First-principles data

[HSE06-D3(BJ)//r2SCAN+rVV10] a-SiO₂ (4.1 OH/nm²), reaction O-H* + MoCp2H2 → O-MoH2(C5H5)* + CpH (MoCp2H2 = bis(cyclopentadienyl)dihydridomolybdenum), A = 1.45 nm² per cell (remark: r2SCAN+rVV10 missed its lab check on barriers; one patch of a glass that a learned potential made; the reference surface relaxed to a lower form; the slab has a lower form): energy of the transition state with respect to the separated reactants = 0.09 eV
[r2SCAN+rVV10] bare Ru(0001) surface, reaction Ti(NMe2)4 → Ti(NMe2)3* + NMe2* (Ti(NMe2)4 = tetrakis(dimethylamido)titanium) at a full inhibitor layer of acetic acid (bound by AcOH → C2H3O2* + ½ H2; 7.6 per nm²), less one molecule per cell,, A = 1.57 nm² per cell (remark: not checked against measurements; a surface atom is drawn up, over an unknown barrier; from a constrained structure, not a true saddle): energy of the transition state with respect to the separated reactants = 5.63 eV, energy barrier with respect to the adsorbed state = 6.21 eV, shift of the transition-state energy by the inhibitor, inhibited less uninhibited surface, each at its best site = 8.62 eV
[rev-vdW-DF2//r2SCAN+rVV10] bare W(110) surface, reaction [C4H10O3P]H* + Ru(EtCp)2 → [C4H10O3P]Ru(EtCp)* + EtCpH (Ru(EtCp)2 = bis(ethylcyclopentadienyl)ruthenium) at a full inhibitor layer of butylphosphonic acid (bound by BuPO3H2 → PC4H10O3* + ½ H2; 5.4 per nm²), less one molecule per cell,, A = 1.48 nm² per cell (remark: not checked against measurements; from a constrained structure, not a true saddle; the reference layer relaxed to a lower form): energy of the transition state with respect to the separated reactants = 5.46 eV, energy barrier with respect to the adsorbed state = 5.96 eV
[r2SCAN+rVV10] OSG (SiCOH) with one methyl group per Si atom (modeled as Si₂₂C₂₂O₃₃H₆₆), reaction Si-O + HCl → Si-Cl + H-O of one molecule with one Si-O bond, lowest identified by screening such bonds (remark: barely checked against measurements; the glass is a bond-switching model; probably about 0.2 eV too low, to judge by coupled cluster on molecules): energy of the activated complex relative to the free gas and the bare glass = 0.81 eV
[optB88-vdW//r2SCAN+rVV10] amorphous Al2O3 with 7.2 OH per nm², reaction O-[C5H15N2Si]* + MoO2Cl2 → O-MoO2Cl* + [C5H15N2Si]Cl at a full inhibitor layer of tris(dimethylamino)(methyl)silane (bound by SiMe(NMe2)3 + H* → SiC5H15N2* + C2H7N; 1.8 per nm²), less one molecule per cell,, 1.11 nm² cell (remark: not checked against measurements; an unconfirmed saddle; one patch of a glass that a learned potential made; the slab has a lower form): energy of the transition state with respect to the separated reactants = -0.38 eV, energy barrier with respect to the adsorbed state = 1.09 eV
[PBE0-D3(BJ) on r2SCAN+rVV10 geometries] amorphous SiBCN with 8% H (modelled as Si28B24N54C8H10), reaction B-N + H2O → B-OH + H-N of one molecule with one B-N bond, at one 1.49 Å bond picked as typical, with the attacked B bonded to 2 N and 1 C, and the leaving N to 1 B and 2 Si at angles of 104° and 129° to the bond (remark: barely checked against measurements; the glass is a bond-switching model; this glass's gap and easiest reactions may be those of defects; probably about 0.2 eV too low, to judge by coupled cluster on molecules): energy of the activated complex relative to the free gas and the bare glass = 1.00 eV, transition-state energy above the molecule's lowest state beside the bond = 1.69 eV
[r2SCAN on r2SCAN+rVV10 geometries] SrTiO₃ in the amorphous state, reaction Ti-O + H2O → Ti-OH + H-O of one molecule with one Ti-O bond, single representative site, bond length 1.87 Å, nearest neighbors 4 O for the attacked Ti and 2 Ti and 2 Sr for the leaving O, whose other bonds lie at 89°, 91° and 136° to the breaking bond (remark: barely checked against measurements; a learned potential made the glass; other bonds change too; probably about 0.2 eV too low, to judge by coupled cluster on molecules; the search is unsure in glasses with a metal; leaves out any barrier to the bond's final parting; a higher saddle may lie on the way): energy of the activated complex relative to the free gas and the bare glass = 0.65 eV
[optB88-vdW//r2SCAN+rVV10] bare Cu(111) surface, reaction [C4H10O3P]* + MoCl5 → Cl* + [C4H10O3P]MoCl4* at a full inhibitor layer of butylphosphonic acid (bound by BuPO3H2 → PC4H10O3* + ½ H2; 5.4 per nm²), less one molecule per cell,, A = 1.48 nm² per cell (remark: not checked against measurements; the reference layer relaxed to a lower form; the top may be a constrained point on the way into the layer): energy of the transition state with respect to the separated reactants = 0.07 eV